NbN (P6̄m2, #187), vacancy-mediated migration of Ti, Nb-site substitutional–vacancy pair, vacancy also on the Nb site / RPBE on r2SCAN geometries (remark: the same calculation in r2SCAN missed its lab check) / Ea for diffusion at constant cv 2.64 eV
IrAl (Pm3̄m, #221), vacancy-mediated migration of Sc, Al-site substitutional–vacancy pair, vacancy also on the Al site / RPBE on r2SCAN geometries (remark: the same calculation in r2SCAN missed its lab check) / Ea for diffusion at constant cv 2.83 eV